Simulation summary

formula	space group	system	functional	result
monoclinic Sb$_{4}$SSe$_{3}$I$_{4}$	Pm, no. 6	-	HSE06@PBE	computed widest band gap in the vicinity of the Fermi level 1.931 eV; computed energy gap between occupied and unoccupied states 1.931 eV
monoclinic ordered Ga$_{0.25}$Sc$_{0.75}$N	Cm, no. 8	-	PBE	length of lattice vector a 11.22 Å; cell length b 3.578 Å; lattice parameter c 6.361 Å; ρ 4.111 g/cc; avg. NN distance r$_{NN}$ 2.058 Å; mean separation ⟨d⟩ between scandium and its 4 closest neighbors 2.144 Å
sodium thorium fluoride (Na2ThF6)	P-62m, No. 189	(10-10) surface, 5.2 Å film	PBEsol	EA 1.29 eV
orthorhombic ordered AlP$_{0.8}$As$_{0.2}$	Imm2, no. 44	-	vdW-DF-cx	harmonic average of the effective mass of holes over crystal directions 0.450 mₑ